{"formula": "InScBi", "sg": "P4/nmm", "case": "on the lattice of MgScBi", "xc": "DFT (r2SCAN)", "nearest-neighbor distance averaged over all atoms [Å]": 3.050, "average nearest-neighbor distance at the 9-coordinate In site [Å]": 3.156}
{"formula": "TiMo2S6", "sg": "P-31m", "case": "on the lattice of TiSn2S6", "xc": "r2SCAN+rVV10", "nearest-neighbor distance averaged over all atoms [Å]": 2.483, "average nearest-neighbor distance at the 6-coordinate Mo site [Å]": 2.483}
{"formula": "ZrSe2", "case": "2D slab", "xc": "DFT (r2SCAN)", "nearest-neighbor distance averaged over all atoms [Å]": 2.698, "out-of-plane distance between the outermost atoms [Å]": 3.121, "length of lattice vector a [Å]": 3.812, "average nearest-neighbor distance at the 3-coordinate Se site [Å]": 2.698}
{"formula": "MgCdSn2Sb4", "sg": "I-4", "case": "on the lattice of MgZnSn2Sb4", "xc": "DFT (r2SCAN)", "nearest-neighbor distance averaged over all atoms [Å]": 2.775, "average nearest-neighbor distance at the 4-coordinate Cd site [Å]": 2.777}
{"formula": "Ti2Co3Al", "sg": "P4/mmm", "case": "-2.25% biaxial strain in the (001) plane, other dimensions held", "xc": "DFT-PBEsol", "nearest-neighbor distance averaged over all atoms [Å]": 2.472, "shortest center-to-vertex distance in the Al coordination polyhedron [Å]": 2.465, "first-shell Al bond distance (max.) [Å]": 2.465}
{"formula": "Ga4PAsBiSb", "sg": "Pm", "case": "on the lattice of In4PAsBiSb", "xc": "DFT (r2SCAN)", "nearest-neighbor distance averaged over all atoms [Å]": 2.675, "average nearest-neighbor distance at the 4-coordinate Ga site [Å]": 2.744}
{"formula": "SrPt2AlGe", "sg": "P4/nmm", "case": "on the lattice of SrPt2SnGe", "xc": "DFT (r2SCAN)", "nearest-neighbor distance averaged over all atoms [Å]": 2.753, "average nearest-neighbor distance at the 4-coordinate Al site [Å]": 2.609}
{"formula": "Cr2Ti3O8", "sg": "C2/m", "case": "on the lattice of Cu2Ti3O8", "xc": "DFT (r2SCAN)", "nearest-neighbor distance averaged over all atoms [Å]": 1.955, "average nearest-neighbor distance at the 5-coordinate Cr site [Å]": 2.031}